DFT results

## Y4SnC2Bi(11-20) [P-6m2, hexagonal], 7.2 Å thick film
r²SCAN results
surface energy: 1.07 J/m²

## TaRh3(0001) [P6_3/mmc, hexagonal], 8.8 Å thick film
HISS results
work function φ: 4.59 eV

## Ba2IrPdIn4(010) [Amm2, orthorhombic], 9.0 Å thick film
HSE06 results
electronic DOS in a window of about ±0.2 eV centered on the Fermi energy: 0.405 states/eV per atom

## CaO2(010) [Pna2_1, orthorhombic], 5.4 Å thick film
PBEsol results
surface energy: 1.37 J/m²

## MgVN2(10-10) [R-3m, rhombohedral], 5.8 Å thick film
HISS results
largest atomic spin magnetic moment: 1.593 μB

## Li3TaO4 [C2/m, monoclinic], neutral O vacancy (VO) (next to 5 Li and 1 Ta), 48-atom cell, chemical potentials of the pure elements
r²SCAN results
ΔE_f: 6.23 eV

## Ni9SiSb2 [P4/mmm, tetragonal], neutral Sb vacancy (VSb), 48-atom cell, chemical potentials of the pure elements
PET-OMAD-S (machine-learned potential) results
ΔE_f: 2.11 eV

## Nd2Ni2Al [Immm, orthorhombic]
HISS results
electronic DOS in a window of about ±0.2 eV centered on the Fermi energy: 0.515 states/eV per atom
spin polarization P close to the Fermi level: 5.99 %
largest atomic spin magnetic moment: 3.059 μB

## ordered Na0.75Li0.25I [Cmmm, orthorhombic], neutral Na vacancy (VNa) (site 1 of 2), 32-atom cell, chemical potentials of the pure elements
HSE06 results
remark: doubtful: it includes the strain energy of another functional's geometry
ΔE_f: 4.11 eV

## ordered GaP0.5As0.5 [Pmc2_1, orthorhombic]
MACE-MPA-0 (machine-learned potential) results
modulus of rigidity (Hill average): 39.52 GPa
polycrystalline Young's modulus (Hill): 101.3 GPa
Poisson's ratio from the Hill-averaged bulk and shear moduli: 0.282
empirical Vickers hardness estimate: 5.967 GPa
polycrystalline longitudinal sound velocity: 5.343 km s⁻¹
shear sound speed (polycrystalline): 2.943 km s⁻¹

## Au3SnBi3 [R-3, rhombohedral]
HSE06 results
electronic DOS in a window of about ±0.4 eV centered on the Fermi energy: 0.403 states/eV per atom

## Sc2S3 [Fddd, orthorhombic], Sc-site Ru (RuSc) (site 2 of 2), 1 out of 16
r2SCAN+D3(BJ)-ATM results
total magnetic moment per cell: 1 μB
largest atomic spin magnetic moment: 0.731 μB